crystal; space group; system; functional; remark; result; experimental value
ordered In1.5Al0.5O3; R3, #146; -; GGA-PBE; -; formation energy -1.88 eV/atom; -
ordered Hg0.5Zn0.5S; P3m1, #156; +0.8% [0001] uniaxial strain; GGA-PBE; -; "a-axis length 4.012 Å; c-axis lattice parameter 6.739 Å; mass per unit volume 5.834 g/cm3; average nearest-neighbor distance ⟨d_NN⟩ 2.424 Å; shortest Zn nearest-neighbour distance 2.353 Å; d_max from Zn to its first coordination shell 2.428 Å"; -
CdCl2-type CoCl2; R-3m; +0.8% uniaxial strain along [11-20]; PBE+rVV10L; -; net spin moment 1.00 μ_B/atom; -
ordered Si0.5Ge0.5; Imm2, #44; +0.5% biaxial strain parallel to (010); GFN1-xTB (tight binding); doubtful: the gap is so narrow that the bands may be inverted; electron effective mass m* 0.26 m_e; -
ZrNbSi2; Pmc21, #26; -; MACE-MPA-0 (machine-learned potential); -; atomic volume 16.5 Å³ per atom; -
InGaAl2N4; P-42m, #111; +4.5% biaxial strain parallel to (100); MACE-MPA-0 (machine-learned potential); -; atomic volume 12.4 Å³ per atom; -
NaSb; P21/c, #14; -3% [100] uniaxial strain; GGA-PBE; -; "orientationally averaged effective hole mass (harmonic average) 0.677 m_e; E_strained − E_unstrained 1.682 meV/atom; uniaxial stress (tension positive) -0.526 GPa"; -
MgZn2O3; P3m1; +1.5% biaxial strain in the (10-10) plane; PET-OMat-S+D3(BJ) (machine-learned potential); -; atomic volume 12.2 Å³ per atom; -
rock-salt GaP; Fm-3m; -; GGA-PBEsol; -; formation energy -0.06 eV/atom; GaP (F-43m): formation enthalpy = -103.8 kJ/mol (from red phosphorus)
NaLiAs2F12; R-3m, #166; at p = 6 GPa; GGA-PBE; -; ΔV/V -13.21 %; -
simple cubic Sn; -; -; PBE+rVV10L; doubtful; density of states N(E) averaged over approximately E_F ± 0.4 eV 0.571 states/eV per atom; -
Ti3MoCN; Imm2, #44; uniaxial strain ∥ [010]: +3%, transverse dimensions constant; r2SCAN meta-GGA; -; "average nearest-neighbor distance ⟨d_NN⟩ 2.038 Å; shortest N nearest-neighbour distance 2.044 Å; d_max from N to its first coordination shell 2.193 Å"; -
La5YO9; P3m1, #156; -; SevenNet-0 (machine-learned potential); without LO-TO splitting; highest-frequency Γ mode without LO–TO splitting 506 1/cm; -
Sr2HfTiO6; P4/mmm, #123; -1.5% [100] uniaxial strain; CHGNet 0.3.0+D3(BJ) (machine-learned potential); -; "E_strained − E_unstrained 1.907 meV/atom; uniaxial stress (tension positive) -3.136 GPa"; -
Eu2SrAlP3; Cmce, #64; -; PBE+U; -; highest spin magnetic moment among all atomic sites 6.730 μB; -
Ge3Si8C; Cm, #8; -; GFN1-xTB (tight binding); -; lowest Γ-point phonon frequency excluding acoustic modes (imaginary reported as negative) -118.8 1/cm; -